SiO2(101) (α-cristobalite, 4.9 single silanols/nm²), reaction O-WF5* + AcOH → O-WF4(OAc)* + HF (co-reactant's ligand exchange; following O-H* + WF6 → O-WF5* + HF; the grafted W is bonded to one O of the surface), periodic cell with a 1.63 nm² cross section
functional: HSE06-D3(BJ)//r2SCAN+rVV10
remark: not checked against measurements
initial-state adsorption energy ΔE_ads (negative if energetically favourable): -0.96 eV
energy of the separated products relative to the separated reactants: 0.16 eV
energy of the separated products relative to the separated reactants for the best site identified: 0.13 eV
reaction energy ΔEr before product desorption, referenced to the separated reactants: -0.33 eV
desorption energy of the gas-phase product: 0.48 eV

H-covered Ge(110), reaction CH3(g) + H* → CH4(g) (abstraction by a radical) at a surface Ge atom, 1.36 nm² cell
functional: HSE06-D3(BJ)//r2SCAN+rVV10 with a CCSD(T) cluster correction
remark: not checked against measurements
binding energy before reaction (negative if bound): -0.12 eV
overall reaction energy, from separated reactants to separated products: -1.54 eV
energy of the adsorbed products relative to the separated reactants, before desorption: -1.65 eV
desorption energy of the gaseous product: 0.11 eV